* L21 Co2NbGa(100), outermost layer a half layer of Co, subsurface NbGa: r2SCAN work function 4.1 eV
* triclinic Sr16Cu8O23(1-10) [P-1], outermost layer Sr8O8, subsurface Cu8O7, from the bulk band edges: HSE06 electron affinity 0.6 eV
* m-hafnium oxide, Al_Hf–Lu_Hf complex: r2SCAN binding energy (positive if they attract) (Al_Hf(-1) + Lu_Hf(-1) → Al_Hf–Lu_Hf(-2)) 0.00 eV
* orthorhombic MgZrZnGa(001) [Pmmm], outermost layer ZrGa, subsurface MgZn: r2SCAN work function 3.8 eV
* Ni0.125Zn0.875WO4 [P2/c], chemically disordered alloy: r²SCAN+U mean nearest neighbour distances (Ni–O) 2.07 Å, mean nearest neighbour distances (Zn–O) 2.10 Å
* Ca3VN3 [Cmcm], Si on N's site, site 8g at 0.19 0.62 0.25: r²SCAN with HSE06 band edges transition level above valence band (+1/0) 0.33 eV, transition level below conduction band (+1/0) 1.55 eV, transition level above valence band (0/-1) 1.04 eV, transition level below conduction band (0/-1) 0.84 eV
* 6H-perovskite Ba3CaRu2O9(10-10), outermost layer 2 Ba (out of Ba2Ru2), subsurface 2 O, 2 O, 2 Ru (out of Ba2Ru2) and 4 O: r2SCAN surface energy 1.2 J/m2
* orthorhombic ordered Hf0.5Zr0.5O2 [Cmmm], Cu_Hf: r²SCAN with HSE06 band edges zero phonon line (electron capture at charge -1) 3.46 eV, relaxation energy (electron capture at charge -1) 0.89 eV, mean phonon energy (electron capture at charge -1) 66 meV, lower bound on the Huang Rhys factor (electron capture at charge -1) 13.5, classical barrier to nonradiative capture (electron capture at charge -1) 1.85 eV, emission peak if radiative (electron capture at charge -1) 2.57 eV
* orthorhombic Ba(NO3)Cl [Pnma], S_Cl, chemical potentials set by the host's decomposition products: r²SCAN with HSE06 band edges formation energy with Fermi level in mid gap 8.89 eV
* HgTe [P3221], interstitial Hg: r²SCAN+rVV10 with HSE06 band edges (remark: further charges may be stable) transition level above valence band (+2/+1) 0.94 eV, transition level below conduction band (+2/+1) 0.02 eV, transition level above valence band (+1/0) 0.95 eV, transition level below conduction band (+1/0) 0.00 eV
* C-type yttrium oxide, Si_Y–O_i complex: HSE06 net spin moment (charge +1) 0 μB, net spin moment (charge -1) 0 μB, net spin moment (charge -3) 0 μB
* NiMnSc2O6 [P21/c], (111) surface, ending in 3 O over 2 O, from the bulk band edges: HSE06 electron affinity 4.2 eV
* alpha-silver(II) fluoride(100), outermost layer a half layer of F, subsurface a half layer of Ag, F, a half layer of F and Ag: r2SCAN surface energy 0.6 J/m2
* CsSbF6 [R-3], interstitial H, in the growth that favours it most: r²SCAN with HSE06 band edges (remark: further charges may be stable) formation energy with Fermi level in mid gap 0.37 eV
* β-gallium oxide, Be_Ga–Ti_Ga complex: PBE0 (remark: the host may rearrange around Be_Ga–Ti_Ga(+2)) binding energy (positive if they attract) (Be_Ga(+1) + Ti_Ga(+1) → Be_Ga–Ti_Ga(+2)) -0.17 eV
* orthorhombic Sr2ZnO3 [Pnma], Li_Sr, growth environment most conducive to this defect, lattice site 4c (0.22, 0.25, 0.95): r²SCAN with HSE06 band edges (remark: further charges may be stable) formation energy with Fermi level in mid gap 0.41 eV
* β-V2O5 [P21/m], Ti on V's site, site 2e at 0.2 0.25 0.4, in equilibrium with the phases into which the crystal would decompose: r²SCAN+rVV10 with HSE06 band edges formation energy with Fermi level in mid gap 1.41 eV
* orthorhombic Ca2PtO4(110) [Pbam], outermost layer Ca, subsurface O: r2SCAN outer atoms move out from slab middle (Ca) -0.28 Å
* monoclinic Ca5ZnO6 [C2/m], small electron polaron: r2SCAN trapping energy 0.45 eV, level below conduction band 2.07 eV, distortion energy 1.62 eV
* rhombohedral LiZr2(AsO4)3(01-12) [R-3c], outermost layer a half layer of Li, subsurface O: r2SCAN filled surface states above valence top 0.92 eV, tensile surface stress averaged over directions 0.5 N/m
* Ba5Sb2OSe [P4/mmm], (001) surface, ending in BaSe over Ba, from the bulk band edges: r²SCAN+rVV10 electron affinity 2.6 eV
* monoclinic Ca3Al2As4 [C2/c], O_As, Wyck. 8f, x/a = 0.15, y/b = 0.09, z/c = 0.94: HSE06 transition level above valence band (+1/-1) 1.25 eV, transition level below conduction band (+1/-1) 0.49 eV
* orthorhombic Na2LuMoO4(PO4) [Ibca], Mg_Lu: r²SCAN with HSE06 band edges (remark: further charges may be stable) transition level above valence band (0/-1) 2.05 eV, transition level below conduction band (0/-1) 3.67 eV
* tetragonal Ca4AsNSe(103) [I4mm], outermost layer a half layer of Ca, subsurface Se and, on the other side, outermost layer a half layer of Ca, subsurface As: r2SCAN mean surface energy 0.92 J/m², mean tensile surface stress averaged over directions -0.2 N/m
* MgZn2S3 [Cmc21], (110) surface, ending in Zn2S2 over MgZnS2 and, on the other side, ending in MgZnS2 over MgZnS2: r2SCAN mean surface energy 0.53 J/m², mean tensile surface stress averaged over directions 0.1 N/m
* Pd0.492Rh0.508 [Fm-3m], chemically disordered alloy: r2SCAN mixing energy 78.9 meV/atom, interaction parameter 0.316 eV per shared site, net spin moment 0.46 μB/atom, density 12.09 g/cm³, volume above Vegard's law 0.3 %
* β-silicon nitride [P6_3/m], v_Si: HSE06 emission width at 300 K (electron capture at charge -3) 0.68 eV
* CuCdGaS3 [Cm], Cd vacancy, in the growth that favours it most: r²SCAN with HSE06 band edges (remark: further charges may be stable) formation energy with Fermi level in mid gap 0.46 eV
* monoclinic In2Te2Se(010) [Cc], outermost layer TeSe, subsurface In, from the bulk band edges: r²SCAN+rVV10 ionization energy 5.5 eV
* orthorhombic AgCuNi2F8(010) [Cmmm], outermost layer F, subsurface F and AgCuNi2F4: r2SCAN surface energy 0.3 J/m2
* rhombohedral Sc3InS6 [R3], Sn_In, in the growth regime where the defect forms most readily: r²SCAN with HSE06 band edges formation energy with Fermi level at valence band top (charge +1) -1.13 eV, formation energy with Fermi level at valence band top (charge 0) 0.46 eV, formation energy with Fermi level at valence band top (charge -1) 2.08 eV
* Ba2Sr2Bi2O [I4/mmm], (001) surface, ending in Ba over Bi, from the bulk band edges: HSE06 electron affinity 2.3 eV